Computed values

| formula | space group | case | method | remark | result |
|---|---|---|---|---|---|
| tetragonal LaSnBi2 | P4/mmm | neutral interstitial He atom (He_i), 32-atom cell | AM05 | - | density of electronic states g(E) within roughly 0.4 eV on either side of the Fermi level 0.606 states/eV per atom |
| tetragonal CaIn2Ga2 | I4/mmm | neutral interstitial Ca (Ca_i), 25-atom cell | hybrid DFT (HSE06) | - | density of electronic states g(E) within roughly 0.4 eV on either side of the Fermi level 0.327 states/eV per atom |
| Fe7CoB4 | Amm2 | Cr substituting for Fe (site 2 of 5), 1 in 21 | DFT (r2SCAN) | - | density of electronic states g(E) within roughly 0.4 eV on either side of the Fermi level 0.515 states/eV per atom; spin polarization near the Fermi level -38.08 %; net magnetic moment of the simulation cell (spin only) 51.12 μ_B; maximum spin magnetic moment on a single atom 2.704 μ_B |
| NbS | P-3m1 | - | WC | - | density of electronic states g(E) within roughly 0.4 eV on either side of the Fermi level 0.598 states/eV per atom |
| cubic RuCu3Al8 | Pm-3m | Pd-for-Cu substitution (Pd_Cu), 1 in 6 | DFT (r2SCAN) | - | density of electronic states g(E) within roughly 0.4 eV on either side of the Fermi level 0.400 states/eV per atom |
| trigonal PdTe2 | P-3m1 | I-for-Te substitution (I_Te), 8.33% I | DFT (r2SCAN) | - | density of electronic states g(E) within roughly 0.4 eV on either side of the Fermi level 0.475 states/eV per atom |
| ScZrS | P4/nmm | - | DFT-PBEsol | - | density of electronic states g(E) within roughly 0.4 eV on either side of the Fermi level 0.793 states/eV per atom |
| cubic MnRu2As | Fm-3m | neutral Ru-site vacancy (V_Ru), 32-atom cell | DFT-PBEsol | - | density of electronic states g(E) within roughly 0.4 eV on either side of the Fermi level 0.568 states/eV per atom; spin polarization near the Fermi level 75.23 %; net magnetic moment of the simulation cell (spin only) 29.77 μ_B; maximum spin magnetic moment on a single atom 3.438 μ_B |
| orthorhombic La4Te7 | Cmm2 | - | r2SCAN+D3(BJ)-ATM | - | density of electronic states g(E) within roughly 0.4 eV on either side of the Fermi level 0.148 states/eV per atom |
| monoclinic RbCuTe3 | C2/c | - | r2SCAN+SOC | - | density of electronic states g(E) within roughly 0.4 eV on either side of the Fermi level 0.348 states/eV per atom |
| tetragonal Ba2SrMgO | P4/mmm | Ca-for-Ba substitution (Ca_Ba), 1 in 12 | DFT (r2SCAN) | - | density of electronic states g(E) within roughly 0.4 eV on either side of the Fermi level 0.728 states/eV per atom |
| Ca2PtZn3Ga4 | P-4m2 | neutral Ga-on-Ca antisite, 30-atom cell | BLYP | - | density of electronic states g(E) within roughly 0.4 eV on either side of the Fermi level 0.420 states/eV per atom |
| hexagonal ScAgGa | P63/mmc | Ta-for-Sc substitution (Ta_Sc), 1 in 12 | DFT-PBEsol | - | density of electronic states g(E) within roughly 0.4 eV on either side of the Fermi level 0.586 states/eV per atom |
| trigonal Ni5AgIn9 | P31m | neutral In-site vacancy (V_In) (next to 1 Ag, 6 In and 5 Ni), 30-atom cell | DFT-PBEsol | - | density of electronic states g(E) within roughly 0.4 eV on either side of the Fermi level 0.363 states/eV per atom |
| tetragonal Ba2AuGa3Ge4 | P-4m2 | neutral Ga-site vacancy (V_Ga) (5-fold site), 30-atom cell | DFT-PBEsol | - | density of electronic states g(E) within roughly 0.4 eV on either side of the Fermi level 0.372 states/eV per atom |
| trigonal Y3CoAl3Si2 | P31m | - | mBEEF | - | density of electronic states g(E) within roughly 0.4 eV on either side of the Fermi level 0.296 states/eV per atom |
| tetragonal Y2AgSn | P4/mmm | Pt-for-Ag substitution (Pt_Ag), 25% Pt | hybrid DFT (HSE06) | - | density of electronic states g(E) within roughly 0.4 eV on either side of the Fermi level 0.515 states/eV per atom |
| monoclinic Zr2TaC2 | C2/c | neutral Zr-site vacancy (V_Zr) (site 2 of 2), 30-atom cell | DFT-PBEsol | - | density of electronic states g(E) within roughly 0.4 eV on either side of the Fermi level 0.450 states/eV per atom |
| tetragonal Fe5GaAl2 | I4/mmm | - | r2SCAN-L | - | density of electronic states g(E) within roughly 0.4 eV on either side of the Fermi level 1.002 states/eV per atom; spin polarization near the Fermi level -35.72 %; maximum spin magnetic moment on a single atom 2.319 μ_B |
| Ti4SnC2Se | P-6m2 | neutral Ti-on-Sn antisite, 32-atom cell | HISS | - | density of electronic states g(E) within roughly 0.4 eV on either side of the Fermi level 0.354 states/eV per atom |
| orthorhombic MoNi2Si3 | Pmc21 | neutral Ni-on-Si antisite (Ni_Si) (9-fold site), 24-atom cell | DFT (r2SCAN) | - | density of electronic states g(E) within roughly 0.4 eV on either side of the Fermi level 0.468 states/eV per atom |
| trigonal Sc9Al3O2 | P-3m1 | - | AM05 | - | density of electronic states g(E) within roughly 0.4 eV on either side of the Fermi level 0.842 states/eV per atom |
| monoclinic W2MoN3 | C2 | neutral N-site vacancy (V_N), 36-atom cell | HISS | - | density of electronic states g(E) within roughly 0.4 eV on either side of the Fermi level 0.385 states/eV per atom |
| Pt3Al | P4/mbm | Na substituting for Pt (site 3 of 3), 8.33% Na | DFT (LDA) | - | density of electronic states g(E) within roughly 0.4 eV on either side of the Fermi level 0.468 states/eV per atom |
| B8 AlAs | - | B-for-Al substitution (B_Al), 1 in 18 | BEEF-vdW | - | density of electronic states g(E) within roughly 0.4 eV on either side of the Fermi level 0.230 states/eV per atom |
| orthorhombic Mg2Au | Pnma | - | v2-sregTM | - | density of electronic states g(E) within roughly 0.4 eV on either side of the Fermi level 0.332 states/eV per atom |
| AlB2-type MoB2 | - | Zr-for-Mo substitution (Zr_Mo), 1 in 18 | DFT (r2SCAN) | - | density of electronic states g(E) within roughly 0.4 eV on either side of the Fermi level 0.462 states/eV per atom |
| monoclinic La6NO5 | C2/m | - | DFT-PBEsol | - | density of electronic states g(E) within roughly 0.4 eV on either side of the Fermi level 0.419 states/eV per atom; Voigt–Reuss–Hill shear modulus 68.35 GPa; E_Hill 176.1 GPa; Voigt-Reuss-Hill Poisson ratio ν_VRH 0.288; polycrystalline longitudinal elastic wave velocity vl 5.476 km/s; polycrystalline transverse sound velocity 2.987 km/s |
| tetragonal Sc6ZrSe8 | I4/mmm | neutral interstitial Zr (Zr_i), 30-atom cell | DFT (LDA) | - | density of electronic states g(E) within roughly 0.4 eV on either side of the Fermi level 0.538 states/eV per atom |
| rhombohedral Mo2PtAl9 | R3 | neutral Al-on-Mo antisite (Al_Mo) (next to 9 Al and 3 Pt), 48-atom cell | DFT (LDA) | doubtful: the average over energy may be far from the value at the Fermi level itself, and can even change the other way | density of electronic states g(E) within roughly 0.4 eV on either side of the Fermi level 0.336 states/eV per atom |
| orthorhombic ordered Mg0.5Zn1.5LaIn2 | C222 | Ag-for-In substitution (Ag_In) (site 2 of 3), 1 in 12 | hybrid DFT (HSE06) | - | density of electronic states g(E) within roughly 0.4 eV on either side of the Fermi level 0.307 states/eV per atom |
| Pd4Zn2SnGe | P4/mmm | neutral Pd vacancy, 32-atom cell | DFT (r2SCAN) | - | density of electronic states g(E) within roughly 0.4 eV on either side of the Fermi level 0.366 states/eV per atom |